First-principles data

orthorhombic CaAuIn₂ (space group #63), Sr-for-Ca substitution, 1 in 8 by DFT (PBEsol) → N(E) within ~0.4 eV of EF 0.330 states/eV per atom